Calculated properties

With r2SCAN, we obtain for Ge4SiC5 (Cm) (+0.5% axial strain in the [010] direction) a cell volume per atom of 11.9 A^3/atom.
With r2SCANh, we obtain for LaAsO4 (lanthanum orthoarsenate) (I41/a) a cell volume per atom of 13.2 A^3/atom.
Calculations on InGaTe3 (Cmc21) with rev-vdW-DF2 yield a cell volume per atom of 32.4 A^3/atom.
With PBEsol, we obtain for BaMn2As2 (I4/mmm) (-2% biaxial strain in the (100) plane) a cell volume per atom of 20.3 A^3/atom.